First-principles data

With transition-state theory on optB88-vdW//r²SCAN+rVV10, we obtain for MoCl5 adsorbed on a full inhibitor layer of (3-aminopropyl)triethoxysilane (bound by APTES + H* → SiC7H18NO2* + C2H6O; 1.4 per nm²) on amorphous SiO2 with 4.1 OH/nm² (1.45 nm² of surface per supercell) (remark: not checked against measurements; one patch of a glass that a learned potential made; the slab has a lower form; with estimated vibrations) an Arrhenius activation energy of molecular desorption at 400 °C of 0.73 eV, a decadic logarithm of the molecular desorption rate constant in s⁻¹ at 250 °C of 9.5, a decadic logarithm of the molecular desorption rate constant in s⁻¹ at 400 °C of 11.1 and a decadic logarithm of the molecular desorption rate constant in s⁻¹ at 550 °C of 12.1. Calculations on tetrakis(dimethylamido)hafnium adsorbed on a full inhibitor layer of trimethoxy(phenyl)silane (bound by SiPh(OMe)3 + H* → SiC8H11O2* + CH4O; 2.5 per nm²) on amorphous HfO2 with 6.7 OH/nm² (1.19 nm² of surface per supercell) with transition-state theory on HSE06-D3(BJ)//r²SCAN+rVV10 (remark: not checked against measurements; one patch of a glass that a learned potential made; with estimated vibrations) yield an Arrhenius activation energy of molecular desorption at 250 °C of 0.76 eV, a decadic logarithm of the molecular desorption rate constant in s⁻¹ at 150 °C of 10.0, a decadic logarithm of the molecular desorption rate constant in s⁻¹ at 250 °C of 11.7 and a decadic logarithm of the molecular desorption rate constant in s⁻¹ at 350 °C of 12.9. Calculations on (1-ethyl-1,4-cyclohexadiene)(ethylbenzene)ruthenium adsorbed on a full inhibitor layer of acetic acid (bound by AcOH + NH2* → C2H3O2* + NH3; 4.3 per nm²) on a-Si3N4 with 4.3 NH2/nm² and 4.3 NH/nm² (1.16 nm² of surface per supercell) with transition-state theory on ωB97M-V//r²SCAN+rVV10 (remark: not checked against measurements; crowded by its periodic images; one patch of a glass that a learned potential made; the slab has a lower form; with estimated vibrations) yield an Arrhenius activation energy of molecular desorption at 250 °C of 1.02 eV, a decadic logarithm of the molecular desorption rate constant in s⁻¹ at 150 °C of 6.9, a decadic logarithm of the molecular desorption rate constant in s⁻¹ at 250 °C of 9.3 and a decadic logarithm of the molecular desorption rate constant in s⁻¹ at 350 °C of 10.8. Calculations on tricarbonyl(trimethylenemethane)ruthenium adsorbed on a full inhibitor layer of aniline (bound by aniline → aniline*; 1.8 per nm²) on clean Pt(111) (1.67 nm² of surface per supercell) with transition-state theory on optB88-vdW//r²SCAN+rVV10 (remark: not checked against measurements; it binds more strongly between the inhibitors; rates may be too high at low temperature; with estimated vibrations) yield an Arrhenius activation energy of molecular desorption at 250 °C of 0.67 eV, a decadic logarithm of the molecular desorption rate constant in s⁻¹ at 150 °C of 9.5, a decadic logarithm of the molecular desorption rate constant in s⁻¹ at 250 °C of 11.1 and a decadic logarithm of the molecular desorption rate constant in s⁻¹ at 350 °C of 12.1. With transition-state theory on optB88-vdW//r²SCAN+rVV10, we obtain for MoCl5 adsorbed on a full inhibitor layer of aniline (bound by aniline → C6H6N* + ½ H2; 1.9 per nm²) on clean Ru(0001) (1.57 nm² of surface per supercell) (remark: not checked against measurements; the inhibitors move aside, over an unknown barrier; with estimated vibrations) an Arrhenius activation energy of molecular desorption at 400 °C of 4.00 eV, a decadic logarithm of the molecular desorption rate constant in s⁻¹ at 250 °C of -19.9, a decadic logarithm of the molecular desorption rate constant in s⁻¹ at 400 °C of -11.3 and a decadic logarithm of the molecular desorption rate constant in s⁻¹ at 550 °C of -5.9. With transition-state theory on optB88-vdW//r²SCAN+rVV10, we obtain for (cyclopentadienyl)tris(dimethylamido)hafnium adsorbed on a full inhibitor layer of CF3COOH (bound by CF3COOH → C2OF3* + O* + ½ H2; 3.4 per nm²), less one molecule per cell, on bare W(110) (1.48 nm² cell) (remark: not checked against measurements; with estimated vibrations) an Arrhenius activation energy of molecular desorption at 250 °C of 1.63 eV, a decadic logarithm of the molecular desorption rate constant in s⁻¹ at 150 °C of 4.6, a decadic logarithm of the molecular desorption rate constant in s⁻¹ at 250 °C of 8.3 and a decadic logarithm of the molecular desorption rate constant in s⁻¹ at 350 °C of 10.8. With transition-state theory on r²SCAN+rVV10, we obtain for imidazole adsorbed on clean Cu(111) (0.88 nm² of surface per supercell) an Arrhenius activation energy of molecular desorption at 250 °C of 0.91 eV, a log10 of the pre-exponential for desorption of the adsorbed molecule without reaction, in s⁻¹, at 250 °C of 16.5, a decadic logarithm of the molecular desorption rate constant in s⁻¹ at 150 °C of 5.6, a decadic logarithm of the molecular desorption rate constant in s⁻¹ at 250 °C of 7.7, a decadic logarithm of the molecular desorption rate constant in s⁻¹ at 350 °C of 9.1 and a decadic logarithm of the molecular desorption rate constant in s⁻¹ at 450 °C of 10.1. With transition-state theory on rev-vdW-DF2//r²SCAN+rVV10, we obtain for (dimethylamino)trimethylsilane adsorbed on clean Co(0001) (0.84 nm² of surface per supercell) (remark: this method missed its lab check on desorption) an Arrhenius activation energy of molecular desorption at 250 °C of 0.77 eV, a decadic logarithm of the molecular desorption rate constant in s⁻¹ at 150 °C of 9.2, a decadic logarithm of the molecular desorption rate constant in s⁻¹ at 250 °C of 11.0, a decadic logarithm of the molecular desorption rate constant in s⁻¹ at 350 °C of 12.2 and a decadic logarithm of the molecular desorption rate constant in s⁻¹ at 450 °C of 13.0. Calculations on methoxo(methyl)bis(methylcyclopentadienyl)hafnium adsorbed on amorphous Al2O3 with 7.2 OH/nm² (2.22 nm² of surface per supercell) with transition-state theory on ωB97M-V//r²SCAN+rVV10 (remark: not checked against measurements; includes a rearrangement of the surface; one patch of a glass that a learned potential made; the slab has a lower form) yield an Arrhenius activation energy of molecular desorption at 250 °C of 1.44 eV, a decadic logarithm of the molecular desorption rate constant in s⁻¹ at 150 °C of 5.5, a decadic logarithm of the molecular desorption rate constant in s⁻¹ at 250 °C of 8.8, a decadic logarithm of the molecular desorption rate constant in s⁻¹ at 350 °C of 11.0 and a decadic logarithm of the molecular desorption rate constant in s⁻¹ at 450 °C of 12.6. Calculations on MoO2Cl2 adsorbed on a full inhibitor layer of hexafluoroacetylacetone (enol) (bound by Hhfac → C5HO2F6* + ½ H2; 2.6 per nm²), less one molecule per cell, on clean Mo(110) (1.54 nm² of surface per supercell) with transition-state theory on rev-vdW-DF2//r²SCAN+rVV10 (remark: not checked against measurements; with estimated vibrations) yield an Arrhenius activation energy of molecular desorption at 400 °C of 3.20 eV, a decadic logarithm of the molecular desorption rate constant in s⁻¹ at 250 °C of -12.7, a decadic logarithm of the molecular desorption rate constant in s⁻¹ at 400 °C of -5.8 and a decadic logarithm of the molecular desorption rate constant in s⁻¹ at 550 °C of -1.5. Calculations on H2O adsorbed on a full inhibitor layer of butylphosphonic acid (bound by BuPO3H2 + OH* → PC4H10O3* + H2O; 3.4 per nm²) on amorphous TiO2 with 4.1 OH/nm² (1.46 nm² of surface per supercell) with transition-state theory on optB88-vdW//r²SCAN+rVV10 (remark: r2SCAN+rVV10 missed its lab check on layers' densities and losses; one patch of a glass that a learned potential made) yield an Arrhenius activation energy of molecular desorption at 250 °C of 0.60 eV, a decadic logarithm of the molecular desorption rate constant in s⁻¹ at 150 °C of 8.8, a decadic logarithm of the molecular desorption rate constant in s⁻¹ at 250 °C of 10.2, a decadic logarithm of the molecular desorption rate constant in s⁻¹ at 350 °C of 11.1 and a decadic logarithm of the molecular desorption rate constant in s⁻¹ at 450 °C of 11.7. With transition-state theory on HSE06-D3(BJ)//r²SCAN+rVV10, we obtain for MoO2Cl2 adsorbed on a full inhibitor layer of butanethiol (bound by BuSH + OH* → C4H9S* + H2O; 4.1 per nm²) on amorphous MoO3 with an OH density of 4.1 nm⁻², as a model of native Mo oxide (1.46 nm² of surface per supercell) (remark: not checked against measurements; one patch of a glass that a learned potential made; with estimated vibrations) an Arrhenius activation energy of molecular desorption at 400 °C of 0.58 eV, a decadic logarithm of the molecular desorption rate constant in s⁻¹ at 250 °C of 10.8, a decadic logarithm of the molecular desorption rate constant in s⁻¹ at 400 °C of 12.1 and a decadic logarithm of the molecular desorption rate constant in s⁻¹ at 550 °C of 12.9.